First-principles data

When a regular Si-Si bond with 2 added H atoms near the SiO2/Si0.5Ge0.5(001) interface, Si0.5Ge0.5 strained to Si (1.6 angstroms inside the Si0.5Ge0.5 from interface 1) is calculated with r2SCAN meta-GGA (remark: one site in one model; shallow levels aren't counted; includes a wider rearrangement of the stack; its depth differs with its charge), the stable charge across the gap of Si0.5Ge0.5 is 0.00 e.